Simulation summary

SrFeN2, (110) thin film, thickness: approx. 9 Å, indexing: ordered cell
functional: SOGGA
computed band gap: 0.00 eV

MgIrSn (#129)
functional: HSE06 hybrid DFT
elastic constant C33: 170.7 GPa
elastic constant C44: 14.84 GPa
Poisson's ratio (Hill average): 0.325

Ag2Pt2AlGa (Pm)
functional: AM05
remark: doubtful: it includes the strain energy of another functional's geometry
energy of mixing from Ag4AlGa and Pt4AlGa in the Pmc21 structure: -63.27 meV/atom

1T-PtS2 (#164), vanadium at the platinum position, 11.1% V doping
functional: r2SCAN+D3(BJ)+SOC
remark: doubtful: the moment doesn't fit the electron count, so bands are partly filled on this k-mesh
net spin moment of the cell: 1.486 μB
largest spin moment on one atom: 1.574 μB
largest orbital moment on one atom, in size: 0.064 μB